1. YPd7Te2 [I4/mmm, #139]: r2SCAN shear modulus 28.8 GPa, modulus of elasticity in tension 80.2 GPa, Poisson ratio 0.39, density 9.61 g cm⁻³, bulk modulus B 122 GPa, elastic anisotropy (universal index) 1.9
2. AuInCr4S8 [F-43m]: r2SCAN shear modulus 36.8 GPa, modulus of elasticity in tension 97.7 GPa, Poisson ratio 0.33, density 4.84 g cm⁻³, bulk modulus B 93.3 GPa, elastic anisotropy (universal index) 0.30
3. Hf2Zn3Ga [Fmmm, #69]: r2SCAN shear modulus 86.1 GPa, modulus of elasticity in tension 210 GPa, Poisson ratio 0.22, density 10.4 g cm⁻³, bulk modulus B 126 GPa, elastic anisotropy (universal index) 0.15
4. SrSc4Pt5 [P4/mmm, #123]: r2SCAN shear modulus 44.4 GPa, modulus of elasticity in tension 119 GPa, Poisson ratio 0.34, density 10.9 g cm⁻³, bulk modulus B 120 GPa, elastic anisotropy (universal index) 0.16
5. MgPd9Sn2 [P4/mmm, #123]: r2SCAN shear modulus 47.6 GPa, modulus of elasticity in tension 130 GPa, Poisson ratio 0.36, density 10.7 g cm⁻³, bulk modulus B 158 GPa, elastic anisotropy (universal index) 1.5
6. Y4ZnAl3 [P4/mmm]: r2SCAN shear modulus 36.0 GPa, modulus of elasticity in tension 91.4 GPa, Poisson ratio 0.27, density 4.49 g cm⁻³, bulk modulus B 66.3 GPa, elastic anisotropy (universal index) 4.5
7. Sr4Pt2Au [R-3m, #166]: r2SCAN shear modulus 17.2 GPa, modulus of elasticity in tension 45.5 GPa, Poisson ratio 0.32, density 7.66 g cm⁻³, bulk modulus B 41.9 GPa, elastic anisotropy (universal index) 0.77
8. YScPTe [R3m, #160]: r2SCAN shear modulus 53.5 GPa, modulus of elasticity in tension 131 GPa, Poisson ratio 0.23, density 5.08 g cm⁻³, bulk modulus B 79.6 GPa, elastic anisotropy (universal index) 0.08